formula & symmetry & system & method & remark & result & experiment \\
\hline
InPS$_{4}$ & I-4 & - & r2SCAN & - & highest zone-centre vibrational wavenumber excluding the longitudinal-optical (LO) shift 546 1/cm; Raman shift of the most intense peak 265 1/cm; Raman scattering efficiency of the strongest peak above 50 cm⁻¹ 1968.9 10⁻⁹ per cm and steradian; Raman efficiency summed over all non-longitudinal modes above 50 cm⁻¹ 3942.5 10⁻⁹ per cm and steradian; Raman peak area ratio A$_{strongest}$/A$_{total}$ for non-LO modes above 50 cm⁻¹ 50 % & - \\
LiSrBr$_{3}$ & R3c & - & r2SCAN & - & volumetric mass density 3.69 g cm⁻³; signed distance to the hull of all other phases (positive above) 34 meV/atom; energy of cohesion 3.59 eV/atom & - \\
NbSbO4 & Pna21 & - & r2SCAN, static, by perturbation theory & - & powder average of the second-order non-linear coefficient d at zero frequency 3.80 pm/V; max. static d$_{eff}$ (all polarizations parallel) 5.71 pm/V & - \\
ScMgIr$_{2}$ & Fm-3m & - & r2SCAN & - & net magnetization 0.00 μ_B/atom & - \\
BaIn$_{4}$ & I4/mmm & - & r2SCAN & - & volume per atom 30.3 Å^3/atom & - \\
LiBeP & P4/nmm & - & r2SCAN+rVV10 & - & volumetric mass density 2.00 g cm⁻³; signed distance to the hull of all other phases (positive above) -129 meV/atom; energy of cohesion 3.69 eV/atom & density 1.98 g/cm³ (anti-PbFCl type) \\
SrIn$_{7}$ & P4/mmm & - & r2SCAN & - & volume per atom 27.4 Å^3/atom & - \\
Na$_{4}$LuO$_{2}$F$_{3}$ & R-3m & temperature: 300 & Boltzmann equation in r2SCAN & - & mean κ$_{lat}$ at T = 300 K obtained by solving the phonon Boltzmann equation with r2SCAN force constants 7.10 W/(m·K) & - \\
OsBe$_{3}$ & I4/mmm & - & r2SCAN & - & enthalpy of formation -0.33 eV/atom & - \\
HfNi$_{2}$Si$_{2}$ & I4/mmm & - & r2SCAN & - & volumetric mass density 8.76 g cm⁻³; signed distance to the hull of all other phases (positive above) -8 meV/atom; energy of cohesion 5.78 eV/atom; DOS(E$_{F}$) 0.47 per eV per atom & - \\
CaNiAsH$_{2}$ & P6$_{3}$/mmc & - & r2SCAN & - & enthalpy of formation -0.62 eV/atom & - \\
Sc$_{2}$ZrO$_{5}$ & Cmcm & - & GW (G0W0@r2SCAN) & - & calculated band-gap energy 6.97 eV & - \\
TlErP$_{2}$Se$_{6}$ & P2$_{1}$ & - & HSE06 & 4f levels left out & calculated smallest valence-to-conduction band separation at the same k-point 2.33 eV & - \\
CoP3 & Im-3 & - & HSE06 & - & calculated smallest valence-to-conduction band separation at the same k-point 0.58 eV & - \\
claudetite II (arsenic trioxide) & - & - & r2SCAN with independent particles and G0W0's gap, at long wavelengths & - & independent-particle birefringence Δn in the long-wavelength limit 0.054; long-wavelength refractive index (IPA) 1.83 & size of the birefringence 0.14 (claudetite, greatest minus least index), refractive index 1.92 (claudetite) \\
BaRhIrP$_{2}$ & I-4m2 & - & PBEsol & - & resistivity of a square wire of width 8 nm at 300 K 46.8 uOhm cm & - \\